Computed values

CuAg2Ga8 in Immm / r²SCAN / reflectance at 450 nm 81 % / reflectance at 550 nm 80 % / reflectance at 633 nm 80 % / reflectance at 650 nm 81 %